Calculated properties

## HoCd2 (space group P6/mmm, #191)
r²SCAN results
elastic constant (C11): 135 GPa
elastic constant (C12): 42.7 GPa
elastic constant (C13): 41.1 GPa
elastic constant (C33): 75.1 GPa
elastic constant (C44): 32.0 GPa